Calculated properties

Q: What does r²SCAN give for a MgMoN2(10-13) slab (P63/mmc, No. 194)?
A: The surface energy is 2.78 J/m².

Task: estimate the r²SCAN result for the (10-1) surface of Ti5MoN6 (C2/m).
Answer: surface energy 1.38 J/m²

Task: estimate the r²SCAN result for a Zr5Au3(103) slab (P4/mmm, No. 123) (remark: perhaps lowered by a distortion).
Answer: surface energy 1.66 J/m²

Task: estimate the r²SCAN result for the (10-11) surface of SrAs2O6 (P-31m).
Answer: surface energy 0.73 J/m²

Task: estimate the r²SCAN result for a CuAuS(100) slab (Cmcm, No. 63).
Answer: surface energy 0.29 J/m²

Q: What does r²SCAN+rVV10 give for a NaSr2AlP3(10-1) slab (C2/m, No. 12)?
A: The surface energy is 0.91 J/m².

Q: What does r²SCAN give for a Sc4GaTe(100) slab (Pnma, No. 62)?
A: The surface energy is 1.08 J/m².

Task: estimate the r²SCAN+rVV10 result for the (103) surface of LiBiSnTe3 (Imm2).
Answer: surface energy 0.34 J/m²